DFT results

At the HSE06+D3 level, CH4N2O in Pnma, No. 62 (at 4 GPa) shows a lattice constant c of 4.627 Å, a density of 1.808 g/cm³, a mean distance to the nearest neighbour of 1.074 Å, a shortest distance from C to its first shell of neighbours of 1.262 Å and a longest distance from C to its first shell of neighbours of 1.338 Å.
According to r²SCAN+D3(BJ), ordered SnS0.5Se1.5 in P3m1, No. 156 (on the lattice of W2SSe3) has a density of states within about 0.2 eV of the Fermi level of 0.504 states/eV per atom, an elastic constant C11 of 89.53 GPa, an elastic constant C12 of 31.67 GPa, an elastic constant C13 of 77.15 GPa, an elastic constant C33 of 89.00 GPa and an elastic constant C44 of 3.50 GPa.
At the PBEsol level, CsTlMg2Sb2 in P-3m1, No. 164 (remark: without LO-TO splitting) shows a top optical phonon of 205 cm-1.
At the rVV10 level, MnSnSe4 in P2/m, No. 10 (spins parallel) shows a volume of 24.6 Å³/atom.